Simulation summary

Task: estimate the r2SCAN+U result for Na2Mn(PO4)F in P21/c, no. 14.
Answer: avg. Bader charge (Na) 0.89 e, avg. Bader charge (Mn) 1.60 e, avg. Bader charge (P) 3.87 e, avg. Bader charge (O) -1.60 e and avg. Bader charge (F) -0.86 e

Task: estimate the DFT-r2SCAN result for Ca4Ni4Si3 in Cmcm, no. 63.
Answer: avg. Bader charge (Ca) 1.33 e, avg. Bader charge (Ni) -0.73 e and avg. Bader charge (Si) -0.80 e

Q: What does DFT-r2SCAN give for YNiAl6 in P4/mmm, no. 123?
A: The avg. Bader charge (Y) is 1.57 e and the avg. Bader charge (Ni) is -3.52 e.

Q: What does DFT-r2SCAN give for Ce(AsO4)Br in C2/m?
A: The avg. Bader charge (Ce) is 2.45 e, the avg. Bader charge (As) is 2.88 e, the avg. Bader charge (O) is -1.21 e and the avg. Bader charge (Br) is -0.51 e.